Computed values

LDA on r2SCAN+rVV10 geometries gives a short-circuited Pt(111)/Hf0.5Zr0.5O2(111)/Pt(111) capacitor with the film in the ferroelectric Pca2_1 phase (6 cation planes thick, ordered alloy, fcc Pt strained to fit the film, abrupt single-domain model, polarization counted from cubic fluorite, with W in place of all the outermost cations and 1 O added for each outermost cation at its top interface, polarized toward the top interface) (remark: the same calculation in HSE06 missed its lab check; an electrode reconstructed; the film became distorted at an interface) an n-type SBH (polarization away from the interface) of 1.98 eV, an electron injection barrier at the electrode to which the polarization points of 1.58 eV, a Φp (P pointing away from the interface) of 2.06 eV and an EF − EV at the interface that the polarisation points towards of 2.46 eV.

TASK on r2SCAN+rVV10 geometries gives a short-circuited W(110)/wurtzite Al0.67Sc0.33N(0001)/W(110) capacitor (8 cation planes thick, ordered alloy with zigzag chains of the rarer cation, bcc W strained to fit the film, abrupt single-domain model, with 1 N added for each outermost cation at its top interface, polarized away from the top interface) (remark: the same calculation in HSE06 missed its lab check; an electrode reconstructed) an n-type SBH (polarization away from the interface) of 2.97 eV, an electron injection barrier at the electrode to which the polarization points of 1.72 eV, a Φp (P pointing away from the interface) of 0.68 eV and an EF − EV at the interface that the polarisation points towards of 1.93 eV.

HSE06 band edges on the r2SCAN+rVV10 line-up predicts that a shorted capacitor of polar (Pca21) Hf0.5Zr0.5O2 (001) between W(110) electrodes (8 cation planes thick, ordered alloy, bcc W strained to fit the film, abrupt single-domain model, polarization counted from cubic fluorite, with Pt in place of the metal of the electrode's first plane at its top interface, polarized toward the top interface) (remark: this method missed its lab check; an electrode reconstructed) has an n-type SBH (polarization away from the interface) of 2.18 eV, an electron injection barrier at the electrode to which the polarization points of 3.57 eV, a Φp (P pointing away from the interface) of 3.65 eV and an EF − EV at the interface that the polarisation points towards of 2.25 eV.

TASK on r2SCAN+rVV10 geometries gives a short-circuited Mo(110)/HfO2(001)/Mo(110) capacitor with a polar Pca2_1 film (8 cation planes thick, bcc Mo strained to fit the film, abrupt single-domain model, polarization counted from cubic fluorite, with 1/2 O removed for each outermost cation at its top interface, polarized away from the top interface) (remark: the same calculation in HSE06 missed its lab check) an n-type SBH (polarization away from the interface) of 2.15 eV, an electron injection barrier at the electrode to which the polarization points of 3.00 eV, a Φp (P pointing away from the interface) of 3.72 eV and an EF − EV at the interface that the polarisation points towards of 2.87 eV.

r2SCAN+rVV10 gives a shorted capacitor of polar (Pca21) Hf0.5Zr0.5O2 (001) between Ag(111) electrodes (8 cation planes thick, ordered alloy, fcc Ag strained to fit the film, abrupt single-domain model, polarization counted from cubic fluorite) (remark: the same calculation in HSE06 missed its lab check) an electron injection barrier at the electrode to which the polarization points of 2.29 eV.

PBEsol with a finer k-mesh on r2SCAN+rVV10 geometries predicts that a short-circuited V(111)/wurtzite AlN(0001)/V(111) capacitor (8 cation planes thick, bcc V strained to fit the film, abrupt single-domain model) (remark: the same calculation in HSE06 missed its lab check; an electrode reconstructed) has an n-type SBH (polarization away from the interface) of 2.21 eV, an electron injection barrier at the electrode to which the polarization points of 1.93 eV, a Φp (P pointing away from the interface) of 2.00 eV and an EF − EV at the interface that the polarisation points towards of 2.28 eV.

PBEsol with a finer k-mesh on r2SCAN+rVV10 geometries gives an MFM capacitor at V = 0 (film: Pca21 ZrO2 (001), both electrodes: TiN (111) with Ti termination) (8 cation planes thick, rock-salt TiN strained to fit the film, abrupt single-domain model, polarization counted from cubic fluorite, with 1/2 O added and 1/2 H added for each outermost cation at its top interface, polarized toward the top interface) (remark: the same calculation in HSE06 missed its lab check) an n-type SBH (polarization away from the interface) of 0.72 eV, an electron injection barrier at the electrode to which the polarization points of 0.59 eV, a Φp (P pointing away from the interface) of 3.16 eV and an EF − EV at the interface that the polarisation points towards of 3.29 eV.

LDA on r2SCAN+rVV10 geometries gives a Pca2_1 Hf0.5Zr0.5O2(001) ferroelectric capacitor with Si-terminated CoSi2(001) electrodes under short-circuit boundary conditions (8 cation planes thick, ordered alloy, fluorite-type CoSi2 strained to fit the film, abrupt single-domain model, polarization counted from cubic fluorite, with 1 O added for each outermost cation at its top interface, polarized away from the top interface) (remark: the same calculation in HSE06 missed its lab check; the electrode is strained by up to 5.1%) an n-type SBH (polarization away from the interface) of 1.14 eV, an electron injection barrier at the electrode to which the polarization points of 1.20 eV, a Φp (P pointing away from the interface) of 2.83 eV and an EF − EV at the interface that the polarisation points towards of 2.77 eV.

PBEsol on r2SCAN+rVV10 geometries gives an MFM capacitor at V = 0 (film: Pca21 Hf0.5Zr0.5O2 (001), both electrodes: TaN (111) with Ta termination) (8 cation planes thick, ordered alloy, rock-salt TaN strained to fit the film, abrupt single-domain model, polarization counted from cubic fluorite, with 1/2 O removed for each outermost cation at its top interface, polarized toward the top interface) (remark: the same calculation in HSE06 missed its lab check; an electrode reconstructed) an n-type SBH (polarization away from the interface) of 0.79 eV, an electron injection barrier at the electrode to which the polarization points of 0.47 eV, a Φp (P pointing away from the interface) of 3.24 eV and an EF − EV at the interface that the polarisation points towards of 3.56 eV.

PBEsol on r2SCAN+rVV10 geometries predicts that a shorted capacitor of tetragonal (P4mm) PbZr0.5Ti0.5O3 (001) between Ag(001) electrodes (16 cation planes thick, ending in (Zr,Ti)O2 below and PbO above, ordered alloy, fcc Ag strained to fit the film, single domain, polarized toward the top interface) (remark: the same calculation in HSE06 missed its lab check; sensitive to the k-mesh) has an n-type SBH (polarization away from the interface) of 1.75 eV, an electron injection barrier at the electrode to which the polarization points of 1.07 eV, a Φp (P pointing away from the interface) of 0.65 eV and an EF − EV at the interface that the polarisation points towards of 1.33 eV.

HSE06 band edges on the r2SCAN+rVV10 line-up gives a short-circuited Rh(111)/Hf0.5Zr0.5O2(111)/Rh(111) capacitor with the film in the ferroelectric Pca2_1 phase (6 cation planes thick, ordered alloy, fcc Rh strained to fit the film, abrupt single-domain model, polarization counted from cubic fluorite, with 1 O added for each outermost cation at its top interface, polarized away from the top interface) (remark: this method missed its lab check) an n-type SBH (polarization away from the interface) of 3.25 eV, an electron injection barrier at the electrode to which the polarization points of 2.59 eV, a Φp (P pointing away from the interface) of 2.42 eV and an EF − EV at the interface that the polarisation points towards of 3.09 eV.

PBEsol with a finer k-mesh on r2SCAN+rVV10 geometries predicts that a short-circuited Mo(110)/ZrO2(001)/Mo(110) capacitor with a polar Pca2_1 film (8 cation planes thick, bcc Mo strained to fit the film, abrupt single-domain model, polarization counted from cubic fluorite, with 1/2 F added for each outermost cation at its top interface, polarized away from the top interface) (remark: the same calculation in HSE06 missed its lab check) has an n-type SBH (polarization away from the interface) of 1.21 eV, an electron injection barrier at the electrode to which the polarization points of 1.21 eV, a Φp (P pointing away from the interface) of 2.64 eV and an EF − EV at the interface that the polarisation points towards of 2.65 eV.

LDA on r2SCAN+rVV10 geometries predicts that an MFM capacitor at V = 0 (film: Pca21 HfO2 (001), both electrodes: TiC (111) with Ti termination) (8 cation planes thick, rock-salt TiC strained to fit the film, abrupt single-domain model, polarization counted from cubic fluorite) (remark: the same calculation in HSE06 missed its lab check; the film became distorted at an interface) has an n-type SBH (polarization away from the interface) of 0.88 eV, an electron injection barrier at the electrode to which the polarization points of 0.44 eV, a Φp (P pointing away from the interface) of 3.38 eV and an EF − EV at the interface that the polarisation points towards of 3.82 eV.

PBEsol on r2SCAN+rVV10 geometries gives a short-circuited Hf(0001)/Hf0.5Zr0.5O2(001)/Hf(0001) capacitor with a polar Pca2_1 film (8 cation planes thick, ordered alloy, hcp Hf strained to fit the film, abrupt single-domain model, polarization counted from cubic fluorite) (remark: the same calculation in HSE06 missed its lab check; the electrode is strained by up to 5.1%) an electron injection barrier at the electrode to which the polarization points of 1.29 eV.

LDA on r2SCAN+rVV10 geometries predicts that an MFM capacitor at V = 0 (film: Pca21 HfO2 (001), both electrodes: TiN (111) with N termination) (8 cation planes thick, rock-salt TiN strained to fit the film, abrupt single-domain model, polarization counted from cubic fluorite) (remark: the same calculation in HSE06 missed its lab check; an electrode reconstructed) has an n-type SBH (polarization away from the interface) of 2.53 eV, an electron injection barrier at the electrode to which the polarization points of 4.29 eV, a Φp (P pointing away from the interface) of 1.88 eV and an EF − EV at the interface that the polarisation points towards of 0.12 eV.

PBEsol on r2SCAN+rVV10 geometries gives a shorted capacitor of wurtzite GaN (0001) between LaO-ended LaNiO3(001) electrodes (8 cation planes thick, cubic perovskite LaNiO3 strained to fit the film, single domain) (remark: the same calculation in HSE06 missed its lab check; an electrode reconstructed; an interface reacted; in GaN, electron barriers came out too high and hole barriers too low) an n-type SBH (polarization away from the interface) of 1.22 eV, an electron injection barrier at the electrode to which the polarization points of 0.33 eV, a Φp (P pointing away from the interface) of 0.70 eV and an EF − EV at the interface that the polarisation points towards of 1.59 eV.

HSE06 band edges on the r2SCAN+rVV10 line-up predicts that a shorted capacitor of polar (Pca21) Hf0.5Zr0.5O2 (001) between O-ended RuO2(100) electrodes (8 cation planes thick, ordered alloy, rutile RuO2 strained to fit the film, abrupt single-domain model, polarization counted from cubic fluorite, with 1/2 O added and 1/2 H added for each outermost cation at its top interface, polarized toward the top interface) (remark: this method missed its lab check; sensitive to spin) has an n-type SBH (polarization away from the interface) of 4.15 eV, an electron injection barrier at the electrode to which the polarization points of 4.30 eV, a Φp (P pointing away from the interface) of 1.67 eV and an EF − EV at the interface that the polarisation points towards of 1.52 eV.

TASK on r2SCAN+rVV10 geometries predicts that an MFM capacitor at V = 0 (film: Pca21 ZrO2 (001), both electrodes: TiB2 (0001) with Ti termination) (8 cation planes thick, AlB2-type TiB2 strained to fit the film, abrupt single-domain model, polarization counted from cubic fluorite) (remark: the same calculation in HSE06 missed its lab check; the film became distorted at an interface) has an n-type SBH (polarization away from the interface) of 0.92 eV, an electron injection barrier at the electrode to which the polarization points of 0.45 eV, a Φp (P pointing away from the interface) of 4.20 eV and an EF − EV at the interface that the polarisation points towards of 4.66 eV.

LDA on r2SCAN+rVV10 geometries gives a short-circuited CoAl(110)/wurtzite ZnO(0001)/CoAl(110) capacitor (8 cation planes thick, CsCl-type CoAl strained to fit the film, single domain) (remark: the same calculation in HSE06 missed its lab check; an interface reacted; carriers spilled into the film in r2SCAN+rVV10, so barriers and fields reflect a pinned band edge, not the interface) an n-type SBH (polarization away from the interface) of -1.00 eV, an electron injection barrier at the electrode to which the polarization points of -0.05 eV, a Φp (P pointing away from the interface) of 1.75 eV and an EF − EV at the interface that the polarisation points towards of 0.80 eV.

HSE06 band edges on the r2SCAN+rVV10 line-up gives a short-circuited Mo(110)/wurtzite Al0.67Sc0.33N(0001)/Mo(110) capacitor (8 cation planes thick, ordered alloy with zigzag chains of the rarer cation, bcc Mo strained to fit the film, single domain, with 1/3 F added for each outermost cation at its top interface, polarized toward the top interface) (remark: this method missed its lab check) an n-type SBH (polarization away from the interface) of 1.35 eV, an electron injection barrier at the electrode to which the polarization points of 1.71 eV, a Φp (P pointing away from the interface) of 2.89 eV and an EF − EV at the interface that the polarisation points towards of 2.52 eV.

PBEsol on r2SCAN+rVV10 geometries gives a wurtzite-phase AlN (0001) layer between two grounded Ru (0001) contacts (8 cation planes thick, hcp Ru strained to fit the film, abrupt single-domain model, with 1 N added for each outermost cation at its top interface, polarized away from the top interface) (remark: the same calculation in HSE06 missed its lab check) an n-type SBH (polarization away from the interface) of 2.76 eV, an electron injection barrier at the electrode to which the polarization points of 2.72 eV, a Φp (P pointing away from the interface) of 1.46 eV and an EF − EV at the interface that the polarisation points towards of 1.50 eV.

LDA on r2SCAN+rVV10 geometries predicts that a shorted capacitor of wurtzite Al0.67Sc0.33N (0001) between a platinum (111) bottom electrode and a palladium (111) top electrode (8 cation planes thick, ordered alloy with zigzag chains of the rarer cation, fcc Pt and fcc Pd strained to fit the film, abrupt single-domain model, polarized toward the top interface) (remark: the same calculation in HSE06 missed its lab check) has an n-type SBH (polarization away from the interface) of 1.47 eV, an electron injection barrier at the electrode to which the polarization points of 1.47 eV, a Φp (P pointing away from the interface) of 1.27 eV and an EF − EV at the interface that the polarisation points towards of 1.27 eV.

PBEsol on r2SCAN+rVV10 geometries predicts that a short-circuited Ta(110)/wurtzite ZnO(0001)/Ta(110) capacitor (8 cation planes thick, bcc Ta strained to fit the film, single domain) (remark: the same calculation in HSE06 missed its lab check; an electrode reconstructed; an interface reacted; a band edge is near the Fermi level in r2SCAN+rVV10, so carriers may spill into the film) has an n-type SBH (polarization away from the interface) of -1.06 eV, an electron injection barrier at the electrode to which the polarization points of -0.54 eV, a Φp (P pointing away from the interface) of 1.76 eV and an EF − EV at the interface that the polarisation points towards of 1.24 eV.

r2SCAN+rVV10 predicts that a shorted capacitor of wurtzite Al0.67Sc0.33N (0001) between Pt(111) electrodes (8 cation planes thick, ordered alloy with zigzag chains of the rarer cation, fcc Pt strained to fit the film, abrupt single-domain model, with Nb in place of the metal of the electrode's first plane at its top interface, polarized toward the top interface) (remark: the same calculation in HSE06 missed its lab check; an electrode reconstructed) has an n-type SBH (polarization away from the interface) of 1.84 eV, an electron injection barrier at the electrode to which the polarization points of 1.68 eV, a Φp (P pointing away from the interface) of 1.42 eV and an EF − EV at the interface that the polarisation points towards of 1.58 eV.